{"formula": "As2SSe2", "sg": "R-3m", "xc": "TM", "remark": "doubtful", "hole mass (harmonic mean over directions) [m_e]": 0.371}
{"formula": "beryllium copper iodide BeCu₂I₄", "sg": "I4̄2m", "xc": "WC", "hole mass (harmonic mean over directions) [m_e]": 0.690}
{"formula": "CsRb4F5", "sg": "C2/m", "xc": "PBEsol", "remark": "doubtful", "hole mass (harmonic mean over directions) [m_e]": 3.742}
{"formula": "yttrium aluminum gallium oxide Y₂AlGaO₆", "sg": "P2₁/c", "xc": "r2SCAN", "hole mass (harmonic mean over directions) [m_e]": 1.232, "energy of mixing from YGaO3 and YAlO3 in the Pnma structure [meV/atom]": 4.135}